compound  symmetry  theory  remark  result
In4TeSeS2  Cm  HLE17  -  hole effective mass m_h* harmonically averaged over directions 0.354 mₑ
Ag2CdGeS2Se2  Fmm2  mBJ  doubtful  hole effective mass m_h* harmonically averaged over directions 0.930 mₑ
PtN2O2  R-3m  LAK  doubtful  hole effective mass m_h* harmonically averaged over directions 4.772 mₑ
Y2Na2S2TeSe  Amm2  r2SCAN+D3(BJ)  -  hole effective mass m_h* harmonically averaged over directions 0.386 mₑ; Γ-point frequency of the computational cell's topmost phonon branch 309.5 1/cm; formation energy referenced to the Cmmm phases of YNaSSe and YNaSTe 2.751 meV atom⁻¹
TlIn3H4S4  P1  HSE06+D3(BJ)  -  hole effective mass m_h* harmonically averaged over directions 1.673 mₑ; Γ-point frequency of the computational cell's topmost phonon branch 4294 1/cm; formation energy referenced to the P-1 phases of InHS and TlHS -5.100 meV atom⁻¹
In2NbVO8  P2  DFT-LDA  doubtful  hole effective mass m_h* harmonically averaged over directions 1.241 mₑ
Zn5OSe4  I-4m2  r2SCAN meta-GGA  -  hole effective mass m_h* harmonically averaged over directions 0.313 mₑ
YCuSe2  R-3m  DFT (PBEsol)  -  hole effective mass m_h* harmonically averaged over directions 0.447 mₑ; C11 58.19 GPa; C12 27.60 GPa; C13 46.44 GPa; C33 160.1 GPa
Ca4BiTeSBr  I-4m2  DFT-LDA  doubtful  hole effective mass m_h* harmonically averaged over directions 0.430 mₑ
BaIn2O4  I41/amd  DFT (PBEsol)  doubtful  hole effective mass m_h* harmonically averaged over directions 4.766 mₑ
Rb4ZnSb2  R-3m  r2SCAN+SOC  -  hole effective mass m_h* harmonically averaged over directions 2.119 mₑ
LuNbS3O  C2  DFT (PBEsol)  doubtful  hole effective mass m_h* harmonically averaged over directions 0.982 mₑ
Cu2Al2SSe3  C2  rVV10+U  -  hole effective mass m_h* harmonically averaged over directions 0.385 mₑ; arithmetic mean of the Voigt and Reuss shear moduli 28.68 GPa; modulus of elasticity (Hill average) 74.91 GPa; Poisson's ratio (Voigt–Reuss–Hill average) 0.306; longitudinal acoustic velocity (polycrystalline average) 4.899 km s⁻¹
HfSi4C5  P3m1  GFN1-xTB (tight binding)  doubtful  hole effective mass m_h* harmonically averaged over directions 1.977 mₑ
TaRuBi  F-43m  DFT (PBEsol)  -  hole effective mass m_h* harmonically averaged over directions 0.651 mₑ; arithmetic mean of the Voigt and Reuss shear moduli 57.73 GPa; modulus of elasticity (Hill average) 155.9 GPa; C11 262.7 GPa; C12 129.1 GPa
SrGe4Se5  Immm  r2SCAN meta-GGA  -  hole effective mass m_h* harmonically averaged over directions 0.122 mₑ
AuIrO2  P63/mmc  r2SCAN+SOC  -  hole effective mass m_h* harmonically averaged over directions 3.353 mₑ
ScSb3Se2Te4  R3m  r2SCAN+D3(BJ)  -  hole effective mass m_h* harmonically averaged over directions 0.162 mₑ
CaAg2SiS4  I222  r2SCAN meta-GGA  -  hole effective mass m_h* harmonically averaged over directions 0.400 mₑ
Al6As5Sb  C222  r2SCAN meta-GGA  -  hole effective mass m_h* harmonically averaged over directions 0.253 mₑ
Rb2CaMgBi2  P-4m2  DFT-LDA  -  hole effective mass m_h* harmonically averaged over directions 0.668 mₑ
BaPdTe  F-43m  r2SCAN meta-GGA  -  hole effective mass m_h* harmonically averaged over directions 0.259 mₑ
Ga6Se5S  P3m1  r2SCAN meta-GGA  -  hole effective mass m_h* harmonically averaged over directions 0.347 mₑ
MgCd2F6  P-31m  DFT (PBEsol)  -  hole effective mass m_h* harmonically averaged over directions 1.843 mₑ; arithmetic mean of the Voigt and Reuss shear moduli 30.91 GPa; modulus of elasticity (Hill average) 82.72 GPa; C11 139.2 GPa; C12 77.19 GPa